Computed values

Gd₃ScO₆ (Cmc2₁, No. 36), T = 600 K by r2SCAN meta-GGA => phonon thermal conductivity 2.2 W/mK, lattice contribution to thermal conductivity in the isotopically pure limit 2.2 W/mK, κL at 100 nm grain size 1.8 W/mK, lattice thermal diffusivity αL 0.79 mm²/s, volumetric heat capacity at constant volume 2.79 MJ/(m³ K), heat-capacity-weighted phonon–phonon linewidth in per cent of frequency 5.4
KLaP₂S₆ (P2₁/c, No. 14), T = 600 K by r2SCAN meta-GGA => 50% thermal conductivity accumulation frequency at 100 nm grain size 34 cm-1, 90% thermal conductivity accumulation frequency at 100 nm grain size 68 cm-1
CuAu₂PS₄ (P1, No. 1) by r2SCAN meta-GGA (remark: signs depend on the cell's orientation) => piezoelectric tensor component e11 -0.05 C m⁻², piezoelectric tensor component e12 -0.09 C m⁻², piezoelectric tensor component e13 -0.20 C m⁻², piezoelectric tensor component e14 -0.16 C m⁻², piezoelectric tensor component e15 -0.10 C m⁻², piezoelectric tensor component e16 0.20 C m⁻²
fergusonite TmNbO₄, conduction-band electrons by r2SCAN + SOC => Seebeck coefficient S at T = 300 K and doping concentration 1e+18 cm⁻³ -664 μV/K, Seebeck coefficient S at T = 300 K and doping concentration 1e+19 cm⁻³ -466 μV/K, Seebeck coefficient S at T = 300 K and doping concentration 1e+20 cm⁻³ -274 μV/K, Seebeck coefficient S at T = 300 K and doping concentration 1e+21 cm⁻³ -126 μV/K
Na₂Sn(OH)₆ (R3̄, No. 148), p-type carriers by HSE06 + SOC (remark: The holes are so heavy that they may hop rather than move in bands, which the calculation assumes) => Seebeck coefficient S at T = 900 K and doping concentration 1e+18 cm⁻³ 876 μV/K, Seebeck coefficient S at T = 900 K and doping concentration 1e+19 cm⁻³ 678 μV/K, Seebeck coefficient S at T = 900 K and doping concentration 1e+20 cm⁻³ 480 μV/K, Seebeck coefficient S at T = 900 K and doping concentration 1e+21 cm⁻³ 282 μV/K
MnCrSb₂O₈ (Cmmm, No. 65) by r2SCAN+U (remark: without LO-TO splitting) => maximum zone-center phonon frequency (no LO-TO splitting) 761 cm-1
Pb6Se5 (C2/m) by HSE06 + SOC => intrinsic thermopower at 300 K with a scattering rate proportional to the density of states 13 μV/K, intrinsic thermopower at 600 K with a scattering rate proportional to the density of states 18 μV/K, intrinsic thermopower at 900 K with a scattering rate proportional to the density of states 20 μV/K
Ca3CoIrO6 (C2/c) by r2SCAN+U => high-frequency edge of the phonon DOS 681 cm-1, average phonon frequency ⟨ω⟩ 306 cm-1, ΘD from the first moment of the phonon DOS 588 K, widest phononic band gap 48 cm-1, E_ZPE 57.0 meV/atom, specific heat at constant volume at 298 K 0.479 J/(g K)